amorphous phase of InGaZnO4 (270 K/ps quench), Zn atom (bonded to 3 O; to 4 O without the defect; 2.49 Å from the defect) at an O vacancy (charge 0; the missing O was bonded to 1 In, 1 Ga and 2 Zn; nearest metals Ga at 1.7 Å, In at 1.8 Å, Zn at 2.5 Å, Zn at 2.6 Å and Ga at 3.4 Å) / LAK on r2SCAN geometries (remark: such values missed their lab check; a learned potential made the glass) / zinc-67 quadrupolar coupling C_Q 48.3 MHz